Task: estimate the rev-vdW-DF2 result for the surface reaction NH3(ad) → NH2(ad) + H(ad) on ethylbenzene-modified Ru(10-15) (1.8 molecules nm⁻²) (1.69 nm² cell, PhEt: ethylbenzene).
Answer: d_TS(N-H), breaking bond 1.53 Å, imaginary frequency of the transition state (magnitude, rigid slab) 1062 1/cm, net Bader charge of the adsorbate at the transition state -0.28 e and change in forward activation energy on including zero-point energy -0.27 eV